Computed values

| Compound | Space group | Method | Result | experiment |
|---|---|---|---|---|
| tetragonal Au2I3Tl | P-42_1m, tetragonal | HSE06 | theoretical Eg (direct) 1.76 eV | - |
| hexagonal barium sulphide | P6_3/mmc, hexagonal | HSEsol | theoretical Eg (direct) 3.17 eV; density 4.40 g/cm³; energy relative to the most stable decomposition products 37 meV atom⁻¹ | BaS (Fm-3m): density = 4.25 g/cm³ (given as specific gravity); BaS (NaCl type, Fm-3m): smallest direct gap = 3.94 eV (single crystal, 2 K, direct gap at X point) |
| rhombohedral F6PdSn | R-3, rhombohedral | HSE06 | theoretical Eg (direct) 4.13 eV; density 4.53 g/cm³ | - |
| TlBO3 | Pnma | r2SCANh | theoretical Eg (direct) 1.18 eV; density 8.08 g/cm³; energy relative to the most stable decomposition products 172 meV atom⁻¹ | - |